Q: What does DFT (PBEsol) give for Ge3P4 (P31c)?
A: The ρ_calc is 3.813 g/cm³, the mean nearest-neighbour (NN) spacing is 2.338 Å, the cell length a is 9.839 Å, the unit-cell edge length c is 7.102 Å and the mean first-shell distance at the P site is 2.471 Å.

Task: estimate the rev-vdW-DF2 result for BaGeF2I2 (R-3m).
Answer: ρ_calc 4.942 g/cm³, mean nearest-neighbour (NN) spacing 2.892 Å, cell length a 4.171 Å, unit-cell edge length c 33.56 Å and mean Ba-site bond distance (CN = 6) 3.339 Å

Q: What does DFT (PBE) give for Hg1 S2 Zn1 (P3m1)?
A: The ρ_calc is 5.850 g/cm³, the mean nearest-neighbour (NN) spacing is 2.419 Å, the cell length a is 4.021 Å, the unit-cell edge length c is 6.690 Å and the mean Hg-site bond distance (CN = 4) is 2.560 Å.

Q: What does DFT (PBE) give for Al2 Nb1 Ni1 (I4/mmm)?
A: The ρ_calc is 5.819 g/cm³, the mean nearest-neighbour (NN) spacing is 2.675 Å, the cell length a is 4.488 Å, the unit-cell edge length c is 5.825 Å and the mean Nb-site bond distance (CN = 8) is 2.675 Å.

Task: estimate the DFT (PBEsol) result for FePd3 (Pmmm).
Answer: ρ_calc 11.16 g/cm³, mean nearest-neighbour (NN) spacing 2.665 Å, cell length a 2.711 Å, lattice parameter b 3.758 Å, unit-cell edge length c 5.478 Å and mean Pd-site bond distance (CN = 12) 2.708 Å

Q: What does DFT (PBEsol) give for Ga1 In2 Sb4 Tl1 (Pm)?
A: The ρ_calc is 6.136 g/cm³, the mean nearest-neighbour (NN) spacing is 2.746 Å, the cell length a is 6.456 Å, the lattice parameter b is 4.555 Å, the unit-cell edge length c is 9.119 Å and the angle between the a and c axes of the conventional cell is 90.01 °.

Task: estimate the r2SCAN meta-GGA result for Al4 As4 Cd1 S1 (R3m).
Answer: ρ_calc 3.941 g/cm³, mean nearest-neighbour (NN) spacing 2.432 Å, cell length a 4.028 Å, unit-cell edge length c 49.66 Å and mean Al-site bond distance (CN = 4) 2.448 Å

Q: What does DFT (PBE) give for LiAgMn2O4 (P2/m)?
A: The ρ_calc is 5.365 g/cm³, the mean nearest-neighbour (NN) spacing is 2.005 Å, the cell length a is 5.560 Å, the lattice parameter b is 2.857 Å, the unit-cell edge length c is 6.148 Å and the angle between the a and c axes of the conventional cell is 113.8 °.